Simulation summary

[r²SCAN] RhVO4 (P21212): cell volume per atom = 9.9 Å3/atom
[HSE] Na2CO3 (P-62m): theoretical smallest valence-to-conduction band separation at the same k-point = 6.83 eV, crystal density = 2.64 g/cm^3, energy relative to competing phases = 34 meV atom⁻¹ [experimental value: Na2CO3 (C2/m): density = 2.532 g/cm³ (at STP)]